Task: estimate the r2SCAN+rVV10 result for AgInTeSe (111̄) (Cc) (Ag termination above Se, from the bulk band edges).
Answer: ionisation energy 5.47 eV

Q: What does r2SCAN+U give for SrNiF₆ (011̄2) (R3̄m) (F termination above 2 F, from the bulk band edges)?
A: The ionisation energy is 9.53 eV.

Task: estimate the HSE06 result for the (010) surface of Ca5Ga6O14 (Cmc21) (ending in 2 O (out of CaO2) over O, half a plane of Ga, Ca (out of CaO2) and 2 O, from the bulk band edges).
Answer: ionisation energy 7.31 eV

Q: What does r2SCAN give for BeZnSi₂P₄ (001) (I4̄) (half a layer of ZnSi termination above 2 P, from the bulk band edges)?
A: The ionisation energy is 4.94 eV.

Task: estimate the r2SCAN+U result for alpha-MnSO₄ (011) (2 O termination above 2 O and S, from the bulk band edges).
Answer: ionisation energy 7.45 eV

Q: What does HSE06 give for CrSbSe₃ (100) (Pnma) (Sb termination above Se, Se, Cr and 2 Se, from the bulk band edges)?
A: The ionisation energy is 4.11 eV.

Q: What does r2SCAN+U give for MgTi₁₁O₂₀ (010) (Cm) (2 O termination above Ti₂O₂, Ti₂O₂, 2 O and MgTiO₂, from the bulk band edges)?
A: The ionisation energy is 4.51 eV.

Task: estimate the r2SCAN+U result for HfVF₆ (100) (Fm3̄m) (half a layer of F termination above HfVF₄, 2 F and HfVF₄, from the bulk band edges).
Answer: ionisation energy 5.30 eV

Task: estimate the HSE06 result for Ba₃SiO (121) (Imma) (2 Ba termination above Ba, from the bulk band edges) (remark: The ionisation energy lies outside the usual range, so it may be wrong).
Answer: ionisation energy 1.52 eV

Task: estimate the r2SCAN+rVV10 result for C₄H₈Li₂O₈ (010) (P1̄) (half a layer of H termination above half a layer of Li, O, half a layer of H and O, from the bulk band edges).
Answer: ionisation energy 5.77 eV

Task: estimate the r2SCAN result for the (011) surface of Ga2GeO5 (Pnnm) (ending in O over GaO2, from the bulk band edges).
Answer: ionisation energy 7.88 eV

Task: estimate the HSE06 result for BaGa₂Si₂O₈ (110) (C2/c) (O termination above Si, from the bulk band edges).
Answer: ionisation energy 8.56 eV

Task: estimate the HSE06 result for YAgTe₂ (101̄2) (P3m1) (AgTe termination above Y, from the bulk band edges).
Answer: ionisation energy 5.41 eV

Q: What does HSE06 give for the (103) surface of Ag3Ga2AlSe6 (I-4) (ending in 3 Se over GaAl2, from the bulk band edges)?
A: The ionisation energy is 6.21 eV.

Q: What does HSE06 give for Hg₂CdS₃ (110) (Cmc2₁) (HgCdS₂ termination above HgCdS₂, from the bulk band edges)?
A: The ionisation energy is 6.11 eV.

Task: estimate the r2SCAN result for LiErO₂ (103) (I4₁/amd) (Li termination above O and O, from the bulk band edges) (remark: 4f levels left out).
Answer: ionisation energy 5.55 eV

Q: What does HSE06 give for stannite Ag₂CdSnSe₄ (001) (half a layer of Ag termination above 2 Se, from the bulk band edges)?
A: The ionisation energy is 5.51 eV.

Q: What does r2SCAN give for La₃Si₆N₁₁ (110) (P4bm) (half a layer of La termination above 2 N, from the bulk band edges)?
A: The ionisation energy is 3.46 eV.

Task: estimate the r2SCAN+U result for MnVO₄ (001) (Imma) (2 O termination above V, from the bulk band edges).
Answer: ionisation energy 7.67 eV

Task: estimate the HSE06 result for the (001) face of La₂O₂(O₂) (C2/m) (O termination above La, from the bulk band edges).
Answer: ionisation energy 6.11 eV

Task: estimate the r2SCAN result for the (001) surface of Mg30CdZnO32 (P4/mmm) (ending in Mg7CdO8 over Mg8O7, from the bulk band edges).
Answer: ionisation energy 4.55 eV

Task: estimate the HSE06 result for CdGeAsP (110) (I2₁2₁2₁) (P termination above CdGe, from the bulk band edges).
Answer: ionisation energy 5.37 eV

Q: What does HSE06 give for Cu₂MgSiTe₄ (101) (I4̄2m) (half a layer of Mg termination above Te, from the bulk band edges)?
A: The ionisation energy is 5.49 eV.

Task: estimate the r2SCAN+U result for the (101̄4) face of gaspéite (NiCO₃) (O termination above NiCO, from the bulk band edges).
Answer: ionisation energy 7.45 eV